First-principles data

- spinel TiS₂, sheared by +2.25% between the [001] and [110] axes: DFT-PBEsol reflectance at 589 nm 37.92 %, refractive index at 589 nm 2.224, extinction coefficient at 589 nm 1.984, refractive index at 193 nm 1.119, extinction coefficient at 193 nm 1.821; vs measured: unstrained TiS2 (P-3m1): refractive index = 3.79 (at 589 nm, only one index listed)
- ordered AlZrTe₀.₅Se₀.₅ in P4mm, -1% (110) biaxial strain: DFT (r2SCAN) reflectance at 589 nm 58.05 %, refractive index at 589 nm 2.622, extinction coefficient at 589 nm 3.447, refractive index at 193 nm 1.568, extinction coefficient at 193 nm 2.387
- HfZrI4Cl2 in C2, +1% biaxial strain in the (001) plane: r2SCAN+D3(BJ) reflectance at 589 nm 13.10 %, refractive index at 589 nm 2.133, extinction coefficient at 589 nm 0.054, refractive index at 193 nm 2.108, extinction coefficient at 193 nm 0.894
- face-centered tetragonal In, +3% [001] uniaxial strain: DFT (r2SCAN) reflectance at 589 nm 88.74 %, refractive index at 589 nm 1.154, extinction coefficient at 589 nm 6.032, refractive index at 193 nm 0.126, extinction coefficient at 193 nm 1.819; vs measured: unstrained In (I4/mmm): refractive index = 2.31 (at 1560 nm, 298 K)
- Ba₂MgSeO₆ in Fm3̄m, +1.2% (001) biaxial strain: hybrid DFT (HSE06) reflectance at 589 nm 11.20 %, refractive index at 589 nm 2.006, extinction coefficient at 589 nm 0.000, refractive index at 193 nm 2.045, extinction coefficient at 193 nm 0.042
- graphite (C) in P63/mmc, +0.75% uniaxial strain along [1-100]: rVV10 reflectance at 589 nm 27.68 %, refractive index at 589 nm 2.541, extinction coefficient at 589 nm 1.231, refractive index at 193 nm 0.963, extinction coefficient at 193 nm 0.376; vs measured: unstrained C (graphite, P63/mmc): refractive index = 2.5 (at 589 nm)
- LaPd₄Si in Cmmm: DFT (r2SCAN) reflectance at 589 nm 59.77 %, refractive index at 589 nm 2.338, extinction coefficient at 589 nm 3.479, refractive index at 193 nm 1.354, extinction coefficient at 193 nm 1.497
- Ru₂NiAl₃ in P4/mmm, at the lattice parameters of Fe₂NiAl₃: DFT (r2SCAN) reflectance at 589 nm 51.52 %, refractive index at 589 nm 1.741, extinction coefficient at 589 nm 2.618, refractive index at 193 nm 2.083, extinction coefficient at 193 nm 1.327
- Sn₂LaTaO₆ in R3̄: HSE06+BSE reflectance at 589 nm 18.86 %, refractive index at 589 nm 2.535
- VTi2Si3C6 in P3m1, -1% uniaxial strain along [11-20]: DFT (r2SCAN) reflectance at 589 nm 35.83 %, refractive index at 589 nm 3.807, extinction coefficient at 589 nm 0.791, refractive index at 193 nm 1.823, extinction coefficient at 193 nm 1.784
- HgCu₄S₅ in I4̄: DFT-PBEsol reflectance at 589 nm 58.49 %, refractive index at 589 nm 0.389, extinction coefficient at 589 nm 1.348, refractive index at 193 nm 1.883, extinction coefficient at 193 nm 1.764
- Nb₅Mo₃ in P4/mmm, under 20 GPa: DFT (r2SCAN) reflectance at 589 nm 61.00 %, refractive index at 193 nm 1.105, extinction coefficient at 193 nm 3.399
- Pd₇PbSb₂ in Fmmm: r2SCAN-L reflectance at 589 nm 60.67 %, refractive index at 589 nm 2.273, extinction coefficient at 589 nm 3.522, refractive index at 193 nm 1.239, extinction coefficient at 193 nm 1.617
- In2TeO6 in Cmce, on the lattice of Bi2TeO6: DFT-PBEsol reflectance at 589 nm 19.66 %, refractive index at 589 nm 2.494, extinction coefficient at 589 nm 0.458, refractive index at 193 nm 2.111, extinction coefficient at 193 nm 1.075
- Tl2RbAsF6 in Fm-3m: GW (G0W0@PBEsol) reflectance at 589 nm 6.644 %, refractive index at 589 nm 1.694, extinction coefficient at 589 nm 0.000, refractive index at 193 nm 2.055, extinction coefficient at 193 nm 0.060
- TiP-type HfAs in P6₃/mmc: DFT-PBEsol reflectance at 589 nm 50.80 %, refractive index at 589 nm 2.742, refractive index at 193 nm 1.900, extinction coefficient at 193 nm 2.397
- Mg₄CuGa in I422, under 4 GPa: DFT-PBEsol reflectance at 589 nm 81.40 %, refractive index at 589 nm 1.544, extinction coefficient at 589 nm 5.170, refractive index at 193 nm 0.323, extinction coefficient at 193 nm 1.664
- W2C in P-31m, +2% biaxial strain in the (11-20) plane, other dimensions held: DFT-PBEsol reflectance at 589 nm 48.82 %, refractive index at 589 nm 3.381, extinction coefficient at 589 nm 2.689, refractive index at 193 nm 2.264, extinction coefficient at 193 nm 2.248
- ZrTaNb in P3m1, -2.4% biaxial strain in the (0001) plane: DFT (r2SCAN) reflectance at 589 nm 58.81 %, refractive index at 589 nm 2.103, extinction coefficient at 589 nm 3.285, refractive index at 193 nm 1.056, extinction coefficient at 193 nm 2.877
- Ca₃NiMnO₆ in R3̄c, -3.6% (112̄0) biaxial strain: DFT (r2SCAN) (remark: not the ground state; doubtful: two programs disagree under PBEsol) reflectance at 589 nm 17.64 %, refractive index at 589 nm 2.448
- Ti₂NbMn₃ in P4/mmm, -2.25% uniaxial deformation along [001], cell otherwise fixed: MS-B86bl reflectance at 589 nm 56.48 %, refractive index at 589 nm 5.128, extinction coefficient at 589 nm 3.095, refractive index at 193 nm 0.732, extinction coefficient at 193 nm 2.684
- Mg₂HgO₃ in P2/m: r2SCAN-L reflectance at 589 nm 18.81 %, refractive index at 589 nm 2.464, extinction coefficient at 589 nm 0.374, refractive index at 193 nm 1.605, extinction coefficient at 193 nm 0.724
- NiAg₈ in I4/mmm, sheared by +2.25% between the [001] and [100] axes: DFT-PBEsol reflectance at 589 nm 81.71 %, refractive index at 589 nm 0.952, extinction coefficient at 589 nm 4.125, refractive index at 193 nm 1.000, extinction coefficient at 193 nm 1.415
- NbZr₂TiN₂ in Amm2: DFT-PBEsol reflectance at 589 nm 51.73 %, refractive index at 589 nm 3.357, extinction coefficient at 589 nm 2.972, refractive index at 193 nm 1.762, extinction coefficient at 193 nm 2.211